First-principles data

PF5 (phosphorus(V) fluoride) (I4/m) by r²SCAN+rVV10 -> compression modulus 26 GPa
Pd3Ni3S8 (R-3m) by r²SCAN -> compression modulus 115 GPa
Ba(BF4)2 (barium tetrafluoroborate) (C2/m) by r²SCAN -> compression modulus 43 GPa
Zn2AuNi6 (C2/m) by r²SCAN -> compression modulus 182 GPa
Zn8RhY3 (R3m) by r²SCAN -> compression modulus 81 GPa
HgMg3S4 (Pmn21) by r²SCAN -> compression modulus 59 GPa
Zn3Rh4Ge (P4/mmm) by r²SCAN -> compression modulus 205 GPa
Al4Si (I4/m) by r²SCAN -> compression modulus 91 GPa
Sn8AuLa4 (Pmm2) by r²SCAN -> compression modulus 58 GPa
RhPtAuIn (Pmmm) by r²SCAN -> compression modulus 187 GPa
GaCo2Ho6 (Immm) by r²SCAN -> compression modulus 58 GPa
MgAg2Al2 (C2/m) by r²SCAN -> compression modulus 84 GPa
RhNi2CoSc4 (R-3m) by r²SCAN -> compression modulus 110 GPa
ZnBiO3 (R3) by r²SCAN -> compression modulus 131 GPa
Zn3Ni12Mn (P4/mmm) by r²SCAN -> compression modulus 189 GPa
C8H6Br2Cu2N4 (P21/c) by r²SCAN+rVV10 -> compression modulus 20 GPa
RhScSb (F-43m) by r²SCAN -> compression modulus 123 GPa
AgMg3C4O12 (C2) by r²SCAN -> compression modulus 104 GPa
BaAl2GeSi (P3m1) by r²SCAN -> compression modulus 59 GPa
Y3RuIn (Fmmm) by r²SCAN -> compression modulus 64 GPa
SrAg2SnSe2S2 (C2) by r²SCAN+rVV10 -> compression modulus 43 GPa
Al3ZnSc3 (Imm2) by r²SCAN -> compression modulus 83 GPa
MgCu2P4 (Fddd) by r²SCAN -> compression modulus 92 GPa
Ga5Rb8H15 (Fd-3) by r²SCAN -> compression modulus 13 GPa
HoKP4O12 (C2/c) by r²SCAN -> compression modulus 40 GPa
FeGaB2O6 (R-3) by r²SCAN+U -> compression modulus 205 GPa
Al2GaSc (P4/mmm) by r²SCAN -> compression modulus 92 GPa
Cu2CdGeSe4 (copper cadmium germanium selenide) (Pmn21) by r²SCAN -> compression modulus 63 GPa
ScZnAl2 (Ama2) by r²SCAN -> compression modulus 90 GPa
Zn2HgMgS4 (I-42m) by r²SCAN -> compression modulus 68 GPa
Ga3Y10Te3 (P-62m) by r²SCAN -> compression modulus 65 GPa
Tl5Tb3 (Cmcm) by r²SCAN -> compression modulus 62 GPa